DFT results

ωB97X-D3(BJ) gives gaseous Mo(PMe3)⁻ (sextet, in loosely held pieces, anion of: (trimethylphosphine)molybdenum) a net Hirshfeld charge on the Mo atom of -0.84 e and a Hirshfeld spin population ρ_spin(Mo) of 4.95.